DFT results

We ran HSE06 on Ir4AgRh2 in Amm2 (remark: doubtful: it includes the strain energy of another functional's geometry) and found that its energy of mixing from Ir4Rh3 and Ir4Ag3 in the I4/mmm structure is 137.9 meV/atom.